## tetragonal Al8 Sc1 V4 (I4/mmm), neutral Al vacancy (12-fold site), 26-site supercell
HSE06 results
N(E) within ~0.4 eV of E_F: 0.436 states/eV per atom

## monoclinic Ge2 Sc2 Te5(010) surface (Cm), 5.8 Å slab
PBEsol results
E_surf: 0.24 J/m2

## MgCd5ZnTe7 (R3m), Cl substituting for Te (site 5 of 7), 1 in 21
r2SCAN results
remark: doubtful
calculated widest gap in the density of states around E_F: 0.948 eV

## rhombohedral Al7 La3 Mg2 (R-3m), neutral Mg vacancy, 48-atom supercell, elemental reference states
r²SCAN+SOC results
remark: doubtful: it includes the strain energy of another functional's geometry
defect formation enthalpy ΔH_f: 0.72 eV